DFT results

At the r2SCAN+rVV10 level, the thallium cobalt uranium selenide TlCoUSe3 in Cmcm, #63 shows a mean Bader basin volume (Tl) of 29.4 Å³, a mean Bader basin volume (Co) of 14.2 Å³, a mean Bader basin volume (U) of 20.4 Å³ and a mean Bader basin volume (Se) of 30.3 Å³.

At the r2SCAN+rVV10 shifted to the HSE06 gap level, K2LiCaBr5 in Cmc21 shows a refractive index at long wavelengths of 1.71, an electronic permittivity of 2.92, a refractive index at 589 nm of 1.74, a birefringence at long wavelengths of 0.014, a birefringence at 589 nm of 0.015 and a Abbe number of 38.

According to r²SCAN, TaW4 intermetallic in I4/m, #87 has a states at Fermi level with spin-orbit coupling of 0.34 per eV per atom and a cohesive energy with spin-orbit coupling of 7.66 eV/atom.

According to r²SCAN, Rh2CoGa in P4/mmm has an absorption of a small sphere in water (400 to 700 nm) of 14 μm²/μm³ and an absorption of a small sphere in water (700 to 1350 nm) of 5.0 μm²/μm³.

At the r²SCAN level, the francium iridium fluoride Fr3IrF6 in C2/m, #12 shows an electron effective mass of 0.40 m_e.

At the r²SCAN level, Tb(SO4)(OH) in P2_1/c, #14 shows a shear modulus of 41.4 GPa, a Young's modulus of 104 GPa, a Poisson ratio of 0.26, a density of 5.08 g/cm³, a hydrostatic bulk modulus of 67.7 GPa and a universal anisotropy index of 0.43.

According to r²SCAN, the sodium lithium lead oxide Na2Li2PbO4 in C2/m, #12 has a mean Bader charge (Na) of 0.87 e, a mean Bader charge (Li) of 0.88 e, a mean Bader charge (Pb) of 2.00 e and a mean Bader charge (O) of -1.37 e.

At the r2SCAN+U level, CuCo(SO4)2 in P21/c shows a Neel temperature of 31 K, a mean field temperature of 46 K, a Curie Weiss temperature of -27 K, a magnon bandwidth of 28 meV, a fastest magnon speed of 4.8 km/s and a slowest magnon speed of 2.0 km/s.

According to r²SCAN, GaCr3Se5 in C2/m has a mean Bader charge (Ga) of 0.62 e, a mean Bader charge (Cr) of 1.25 e and a mean Bader charge (Se) of -0.87 e.

According to r2SCAN+rVV10, Ba6As2NBr3 in C2/m, #12 has a mean Bader basin volume (Ba) of 29.5 Å³, a mean Bader basin volume (As) of 44.8 Å³, a mean Bader basin volume (N) of 23.9 Å³ and a mean Bader basin volume (Br) of 43.1 Å³.

At the r²SCAN level, Sr2MgH6 in P-3m1 shows a bulk over shear modulus of 1.19, a longitudinal sound speed of 5.62 km/s, a transverse sound speed of 3.54 km/s, a mean sound speed of 3.90 km/s, a Debye temperature of 506 K and a minimum lattice thermal conductivity of 1.3 W/(m K).

At the r2SCAN shifted to the HSE06 gap with spin–orbit coupling level, the cesium ytterbium bromide CsYbBr3 in Pm-3m, #221 shows a refractive index at long wavelengths of 1.78, an electronic permittivity of 3.15, a refractive index at 589 nm of 1.85, an onset of direct absorption at 1 per μm of 2.68 eV, a calculated onset above band gap of 0.22 eV and an onset of direct absorption at 10 per μm of 4.27 eV.